Calculated properties

ordered AlSb0.125As0.875 (space group No. 216), Hf_Al center, ordered alloy, 16e site, CN = 4 (As), mean bond 2.48 Å by DFT (r2SCAN) → shortest Hf–As bond length, q = 0 2.60 Å, off-center distance of the Hf dopant, charge state 0 0.04 Å